MACE-MPA-0+D3(BJ) (machine-learned potential) gives AgCdInSe3 (silver cadmium indium selenide) (space group No. 8) a bulk modulus of 46 GPa.
PET-MAD-S 1.6+D3(BJ) (machine-learned potential) gives YSc2Al2N5 (yttrium scandium aluminum nitride) (space group No. 12) a volume of 10.7 Å³/atom.
DFT (r2SCAN) predicts that Ta4IrCo (space group P4/mcc) has a volume of 16.3 Å³/atom.
PET-MAD-S 1.6 (machine-learned potential) gives the (111) surface of Y6Al2N (yttrium aluminum nitride) (space group No. 225) (thickness t = 11.0 Å) a surface energy of 1.11 J/m2.
DFT (r2SCAN) predicts that the (0001) surface of PtCu3 intermetallic (space group No. 194) (thickness t = 10.6 Å) (remark: doubtful) has a density of states within about 0.2 eV of the Fermi level of 0.395 states/eV per atom.
DFT (r2SCAN) gives Ga-site Al (site 3 of 7) in InGa7P8 (indium gallium phosphide) (space group No. 160) (site fraction 1/21) a lattice constant a of 3.893 Å, a lattice constant c of 76.51 Å, a mean distance from the doped site to its 4 nearest neighbours of 2.376 Å and a change in volume per atom of 0.070 %.
DFT-PBEsol gives In-site Cd in Au2In intermetallic (space group No. 36) (site fraction 1/12) a density of states within about 0.4 eV of the Fermi level of 0.294 states/eV per atom.
HISS predicts that the (11-20) surface of LiCrSe2 (lithium chromium selenide) (space group No. 164) (thickness t = 10.9 Å) has a computed band gap of 1.22 eV.
HISS gives the (100) surface of AgCd2GaSe4 (silver cadmium gallium selenide) (space group No. 121) (thickness t = 12.0 Å) an electron affinity of 4.76 eV.
SevenNet-0 (machine-learned potential) predicts that Ga5P4Sb (space group No. 8) has a lowest optical phonon at the zone centre (negative if imaginary) of 57.13 cm⁻¹.
DFT (r2SCAN) gives K2Rh2Se3S (space group No. 8) a formation energy of -0.88 eV/atom.
SOGGA predicts that a neutral P vacancy in BaRuRhP2 (space group I-4m2) (25-atom cell, from the pure elements) (remark: doubtful: it includes the strain energy of another functional's geometry) has a formation energy of 3.82 eV.
PET-OMat-S (machine-learned potential) predicts that Ni substituting for Pt in Y2PtSi3 (space group P6/mmm) (1 in 4) has a substitution energy of 0.91 eV.
DFT (r2SCAN) gives the (100) surface of HfPd2Si2 (hafnium palladium silicide) (space group No. 139) (thickness t = 7.8 Å) a work function of 4.70 eV.
optB88-vdW gives the (100) surface of FePd6Zn5 intermetallic (space group No. 12) (thickness t = 19.6 Å) a density of states within about 0.2 eV of the Fermi level of 0.452 states/eV per atom, a spin polarisation near the Fermi level of -37.78 % and a largest spin moment on one atom of 3.152 μB.
hybrid DFT (HSE06) gives the (11-20) surface of Ga2Al2BAs5 (space group R3m) (5.8 Å film) a mean distance to the nearest neighbour of 2.294 Å, a distance between the film's outermost nuclei of 4.618 Å and a shortest distance between two atoms of 1.732 Å.
DFT-PBEsol gives CrZn4 intermetallic (space group No. 87) a density of states within about 0.2 eV of the Fermi level of 0.393 states/eV per atom, a spin polarisation near the Fermi level of -10.98 %, a shear modulus (Hill average) of 34.11 GPa, a Young's modulus (Hill average) of 91.81 GPa, an elastic constant C11 of 146.1 GPa and an elastic constant C12 of 74.07 GPa.
DFT-PBEsol gives Ba4MnNi3As4N2 (space group P1) a computed band gap of 0.00 eV.
PET-OMat-S (machine-learned potential) predicts that neutral interstitial Zn in SrAu10Zn2 intermetallic (space group No. 2) (supercell size: 26 atoms, reference: pure elements) has a formation energy of 0.51 eV.
rev-vdW-DF2 predicts that the (100) surface of Zr2Co2Sn intermetallic (space group No. 65) (thickness t = 3.9 Å) has a density of states within about 0.2 eV of the Fermi level of 1.045 states/eV per atom.
PET-MAD-S 1.6 (machine-learned potential) predicts that TiRh4ZnInGa (space group No. 119) has a shear modulus (Hill average) of 57.54 GPa, a Young's modulus (Hill average) of 155.7 GPa, a highest zone-centre vibration of the computed cell of 274.0 cm⁻¹, an energy of mixing from TiRh4Zn2Ga and TiRh4In2Ga in the P4/mmm structure of 3.521 meV/atom, a Poisson's ratio (Hill average) of 0.353 and a longitudinal speed of sound in a polycrystal of 4.995 km/s.
TM gives a neutral Sc-on-Ga antisite defect in Sc2CoGa intermetallic (space group No. 225) (32-site supercell) (remark: not the ground state) a density of states within about 0.4 eV of the Fermi level of 0.693 states/eV per atom, a spin polarisation near the Fermi level of 1.35 %, a net spin moment of the cell of 6.64 μB and a largest spin moment on one atom of 1.373 μB.
DFT (LDA) gives the (110) surface of Cd2ZnSSe2 (space group No. 36) (thickness t = 18.6 Å) a computed band gap of 0.60 eV.
hybrid DFT (HSE06) predicts that a neutral Si-on-C antisite (next to 1 Si and 3 Ti) in TiSi2C3 (space group P3m1) (54-atom cell, from the pure elements) (remark: doubtful: it includes the strain energy of another functional's geometry) has a formation energy of 4.08 eV.